When the etch step (*O)Si(CH3)3 + HF(g) + NH3(g) → *OH + NH3(g) + SiF(CH3)3(g) (HF breaking the last Si-O back bond, with NH3 as the proton's relay) on OH-terminated SiO2(101) (α-cristobalite, single silanols, 4.9 OH nm⁻²) (computational cell spanning 1.63 nm² in the surface plane) is calculated with HSE06-D3(BJ)//r²SCAN+rVV10 (remark: other bonds change too), the calculated gap of the thin slab with its surface states (after the step, with any gaseous product gone) is 7.56 eV, the highest occupied level of the slab (after the step, with any gaseous product gone, relative to vacuum) is -8.88 eV and the lowest unoccupied level of the slab (after the step, with any gaseous product gone, relative to vacuum) is -1.33 eV.

We ran r²SCAN+rVV10 on the etch step (*Si)2(*SiF)SiF + HF(g) → (*Si)2SiF2 + *SiHF (HF breaking the Si-Si dimer bond; doped with P; P in place of a subsurface Si, two bonds from the site) on Si(100)-(2×1), with one F on each dimer atom (1.18 nm² cell) (remark: a state is metallic, and so sensitive to the k-mesh; for very heavy doping, and the dopant's effect is uncertain by about 0.1 eV; its k-points omit Γ, so the gap may be too wide) and found that its calculated gap of the thin slab with its surface states (with the products adsorbed) is 0.00 eV.

We ran HSE06-D3(BJ)//r²SCAN+rVV10 on the etch step (*N)2(*NH)SiF + HF(g) + H2O(g) → (*N)2SiF2···*NH2 + H2O(g) (HF adding across the Si-N back bond (to *NH), with H2O as the proton's relay) on β-Si3N4(0001) with 6.0 × 10¹⁴ OH/cm² and 6.0 × 10¹⁴ NH/cm² (computational cell spanning 1.50 nm² in the surface plane) (remark: one edge is a state of the slab's back; the surface is metastable, as it has a lower form) and found that its calculated gap of the thin slab with its surface states (before the step) is 4.99 eV, its highest occupied level of the slab (before the step, relative to vacuum) is -7.22 eV, its lowest unoccupied level of the slab (before the step, relative to vacuum) is -2.22 eV, its calculated gap of the thin slab with its surface states (at the transition state) is 5.02 eV, its calculated gap of the thin slab with its surface states (after the step, with any gaseous product gone) is 5.03 eV and its highest occupied level of the slab (after the step, with any gaseous product gone, relative to vacuum) is -7.04 eV.